We ran HSE06 on r2SCAN geometries on a Ga atom (bonded to 4 O; 3.83 Å from the defect) at an O vacancy holding one H (charge -1; as H on metal; the missing O was bonded to 2 Ga and 2 Zn; nearest metals Zn at 1.3 Å, Zn at 1.6 Å, Ga at 2.3 Å, In at 2.8 Å and Ga at 3.2 Å) in amorphous InGaZnO4 (cooled at 3 K/ps) (remark: such values missed their lab check; a learned potential made the glass; it may ionize in a larger cell; metals trap two of the electrons, and in HSE06 such forms are almost never as stable as charge +1; the sign means little, as η is near 1) and found that its C_Q(⁷¹Ga) is 18.7 MHz.